PtSnTe (Pca2<sub>1</sub>), neutral platinum-on-tellurium antisite defect, 24-atom supercell by r²SCAN+SOC (remark: doubtful: the average over energy may be far from the value at the Fermi level itself, and can even change the other way) → density of states within about 0.4 eV of the Fermi level 0.165 states/eV per atom
La<sub>2</sub>Ni<sub>3</sub>P<sub>4</sub> (P-4m2), cobalt substitutional on nickel (site 3 of 3), on 1 of 12 sublattice sites by AM05 → density of states within about 0.4 eV of the Fermi level 0.460 states/eV per atom
RhZnSb (F-43m), Bi substituting for Sb, 1 in 8 by r²SCAN+rVV10+SOC → density of states within about 0.4 eV of the Fermi level 0.516 states/eV per atom
Zr2Ta2WC5 (Cm), neutral Zr vacancy (site 1 of 2), 30-atom cell by optB88-vdW → density of states within about 0.4 eV of the Fermi level 0.245 states/eV per atom
Hf<sub>3</sub>ZrC<sub>2</sub>N<sub>2</sub> (R3m), neutral vacancy on the carbon sublattice (next to 6 Hf), 32-atom supercell by DFT (LDA) → density of states within about 0.4 eV of the Fermi level 0.255 states/eV per atom
Cr<sub>3</sub>Ni<sub>12</sub>Zn (P4/mmm) by DFT (LDA) → density of states within about 0.4 eV of the Fermi level 1.251 states/eV per atom, spin polarisation near the Fermi level 51.19 %, largest spin moment on one atom 2.043 μB
Sr<sub>4</sub>Sn<sub>2</sub>Bi<sub>5</sub> (P2/m) by DFT-HSE06 → density of states within about 0.4 eV of the Fermi level 0.395 states/eV per atom
Ag<sub>3</sub>ClF<sub>5</sub> (Imm2) by rev-vdW-DF2 → density of states within about 0.4 eV of the Fermi level 0.665 states/eV per atom
SrAg<sub>3</sub>Ga<sub>2</sub> (P6/mmm), neutral strontium self-interstitial, 36-atom supercell by DFT-HSE06 → density of states within about 0.4 eV of the Fermi level 0.370 states/eV per atom
Ba<sub>2</sub>Si<sub>3</sub> (Cmcm) by DFT-HSE06 → density of states within about 0.4 eV of the Fermi level 0.382 states/eV per atom
Pt<sub>7</sub>Ag (Fm-3m), neutral platinum-on-silver antisite defect, 32-atom supercell by DFT-HSE06 → density of states within about 0.4 eV of the Fermi level 1.032 states/eV per atom
CdI2-type hafnium ditelluride, silver substitutional on hafnium, on 1 of 9 sublattice sites by HSE06+D3(BJ) → density of states within about 0.4 eV of the Fermi level 0.231 states/eV per atom
Nb8Mo6FeNi (Fmmm) by BEEF-vdW → density of states within about 0.4 eV of the Fermi level 0.789 states/eV per atom
NiAuAgIn2 (P3m1), neutral Ag-on-In antisite (next to 3 Ag, 3 Au, 3 In and 2 Ni), 30-atom cell by r²SCAN+SOC → density of states within about 0.4 eV of the Fermi level 0.473 states/eV per atom
TaIr<sub>3</sub>Al<sub>2</sub> (P4/mmm), neutral vacancy on the iridium sublattice (13-fold site), 24-atom supercell by HISS → density of states within about 0.4 eV of the Fermi level 0.253 states/eV per atom
La<sub>2</sub>Ir<sub>3</sub>AgSb<sub>4</sub> (P-4m2), platinum substitutional on iridium (4-fold site), on 1 of 12 sublattice sites by rev-vdW-DF2 → density of states within about 0.4 eV of the Fermi level 0.436 states/eV per atom
Pd<sub>4</sub>Ag<sub>2</sub>Cu<sub>3</sub> (C2/m) by rev-vdW-DF2 → density of states within about 0.4 eV of the Fermi level 0.541 states/eV per atom
Ta<sub>2</sub>TiSi<sub>2</sub>C<sub>5</sub> (P3m1), germanium substitutional on carbon (next to 4 Si), on 1 of 15 sublattice sites by r²SCAN+SOC → density of states within about 0.4 eV of the Fermi level 0.279 states/eV per atom
CuNiAl<sub>3</sub> (Cmcm) by rev-vdW-DF2 → density of states within about 0.4 eV of the Fermi level 0.396 states/eV per atom
BaAu<sub>3</sub>Ge (P4/nmm) by r²SCAN+D3(BJ) → density of states within about 0.4 eV of the Fermi level 0.361 states/eV per atom
TiTaV2Ge2 (P4mm) by r²SCAN+SOC → density of states within about 0.4 eV of the Fermi level 0.469 states/eV per atom
Ta<sub>2</sub>W<sub>2</sub>S<sub>7</sub>Te (P3m1), neutral tellurium-on-sulfur antisite defect (site 3 of 7), 36-atom supercell by SCAN+rVV10 → density of states within about 0.4 eV of the Fermi level 0.435 states/eV per atom
MgY<sub>2</sub>Ni (P4/mmm) by r²SCAN+rVV10 → density of states within about 0.4 eV of the Fermi level 0.696 states/eV per atom
MgLa<sub>2</sub>CBi (P4/mmm) by SCAN+rVV10 (remark: doubtful) → density of states within about 0.4 eV of the Fermi level 0.454 states/eV per atom
Co<sub>2</sub>Al<sub>5</sub> (P6<sub>3</sub>/mmc), silver substitutional on cobalt (12-fold site), on 1 of 8 sublattice sites by DFT (LDA) → density of states within about 0.4 eV of the Fermi level 0.303 states/eV per atom
CaYIr4 (F-43m) by HISS → density of states within about 0.4 eV of the Fermi level 0.565 states/eV per atom
cabriite (Pd<sub>2</sub>CuSn) by DFT-HSE06 → density of states within about 0.4 eV of the Fermi level 0.370 states/eV per atom
TiW<sub>2</sub>NbSe<sub>8</sub> (P-6m2), molybdenum substitutional on tungsten, on 1 of 8 sublattice sites by GFN1-xTB (tight binding) (remark: doubtful: the cells may differ in a second way, such as a distortion that only some of them made, so their differences needn't come from the stated change) → density of states within about 0.4 eV of the Fermi level 0.584 states/eV per atom
Heusler MnFe<sub>2</sub>Si, lutetium substitutional on manganese, on 1 of 8 sublattice sites by LDA (VWN) → density of states within about 0.4 eV of the Fermi level 0.789 states/eV per atom, spin polarisation near the Fermi level 68.61 %, net spin moment of the cell 19.99 μB, largest spin moment on one atom 2.441 μB
Pd<sub>3</sub>S (Cmcm), phosphorus substitutional on sulfur, 6.25% P doping by HSEsol → density of states within about 0.4 eV of the Fermi level 0.307 states/eV per atom
Ti8MoSi3C3 (Cmcm), far pair by DFT-r2SCAN → density of states within about 0.4 eV of the Fermi level 0.525 states/eV per atom, interaction energy of the pair (negative for attraction) 0.198 eV
Mg<sub>3</sub>Sc<sub>4</sub>Se<sub>8</sub> (C2/m), tin substitutional on magnesium (site 1 of 2), on 1 of 6 sublattice sites by DFT-HSE06 → density of states within about 0.4 eV of the Fermi level 0.256 states/eV per atom